Calculated properties

PBEsol predicts that Nb-site vanadium (site 3 of 3) in tetragonal BaNb7O9 [P4/mmm] (on 1 of 14 sublattice sites) has a near-Fermi-level density of states (DOS, window half-width ≈ 0.4 eV) of 0.316 states/eV per atom.
r2SCAN predicts that a neutral native Ag interstitial (Ag_i) in cubic MgY2Ag [Fm-3m] (32-atom supercell) has a near-Fermi-level density of states (DOS, window half-width ≈ 0.4 eV) of 0.855 states/eV per atom.
PBEsol gives Si-site Ru (Ru_Si) in tetragonal ZrNi2Si2 [I4/mmm] (on 1 of 10 sublattice sites) a near-Fermi-level density of states (DOS, window half-width ≈ 0.4 eV) of 0.610 states/eV per atom.
r2SCAN gives a neutral Mo antisite on the Zr site (Mo_Zr) (site 2 of 4) in monoclinic HfZr4MoN6 [Pm] (24-atom supercell) a near-Fermi-level density of states (DOS, window half-width ≈ 0.4 eV) of 0.429 states/eV per atom.
HSE06 gives cubic TbRuGa3 [Pm-3m] a near-Fermi-level density of states (DOS, window half-width ≈ 0.4 eV) of 0.299 states/eV per atom, a spin polarization near the Fermi level of -0.36 % and a maximum atom-resolved spin moment of 6.054 Bohr magnetons.
r2SCAN+SOC gives C-site N (N_C) (next to 3 Hf and 3 Ti) in trigonal Hf3TiC2S2 [P3m1] (on 1 of 8 sublattice sites) a near-Fermi-level density of states (DOS, window half-width ≈ 0.4 eV) of 0.257 states/eV per atom.
PBEsol gives rhombohedral SrZn3Sb3 [R-3] (remark: doubtful) a near-Fermi-level density of states (DOS, window half-width ≈ 0.4 eV) of 0.374 states/eV per atom.
PBEsol gives tetragonal Ba2Ag6As5 [I4/mmm] a near-Fermi-level density of states (DOS, window half-width ≈ 0.4 eV) of 0.261 states/eV per atom.
HSE06 predicts that SrPt3Si2 [P63/mmc] (remark: doubtful) has a near-Fermi-level density of states (DOS, window half-width ≈ 0.4 eV) of 0.368 states/eV per atom.
r2SCAN+rVV10 gives a neutral Hf monovacancy (V_Hf) in tetragonal Hf4NiSi [P4/mcc] (24-atom supercell) a near-Fermi-level density of states (DOS, window half-width ≈ 0.4 eV) of 0.874 states/eV per atom.
PBEsol predicts that tetragonal TiNi2Si2 [I4/mmm] has a near-Fermi-level density of states (DOS, window half-width ≈ 0.4 eV) of 0.681 states/eV per atom.
AM05 predicts that a neutral Al vacancy in TaIrCoAl [P4mm] (32-atom cell) has a near-Fermi-level density of states (DOS, window half-width ≈ 0.4 eV) of 0.733 states/eV per atom.